Simulation summary

When TlCsSb [P1̄] is calculated with r2SCAN+rVV10, the imaginary part of the dielectric constant due to interband transitions at 3 eV is 14 and the imaginary part of the dielectric constant due to interband transitions at 5 eV is 4.6.